DFT results

At the DFT (r2SCAN) level, the Fe_Ga defect in zinc-blende gallium phosphide (F-43m) shows a minimum Fe–P interatomic distance in charge state 0 of 2.33 Å, an iron displacement from the lattice site in the 0 charge state of 0.03 Å, a minimum Fe–P interatomic distance in charge state -1 of 2.32 Å, an iron displacement from the lattice site in the -1 charge state of 0.03 Å, a minimum Fe–P interatomic distance in charge state -2 of 2.25 Å and an iron displacement from the lattice site in the -2 charge state of 0.01 Å.